Calculated properties

| Formula | Space group | Method | Result |
|---|---|---|---|
| ZnZr$_{2}$N | #63 | Meep, on r2SCAN | wire grid polariser extinction ratio (ER) at 365 nm 23.9 dB; TM transmittance of the wire grid at 365 nm 65 % |
| V$_{2}$Sb$_{24}$O$_{41}$ | #16 | r2SCAN | net magnetization 0.00 μB per atom |
| Ge4Se3S | Pmn21 | G₀W₀@r2SCAN, with spin-orbit coupling where it matters, at 300 K | m*$_{DOS}$ (holes, G0W0) 0.86 m_0 |
| Ru$_{3}$Mg$_{2}$O$_{8}$ | #12 | HSE06 | calculated band-gap energy 1.06 eV |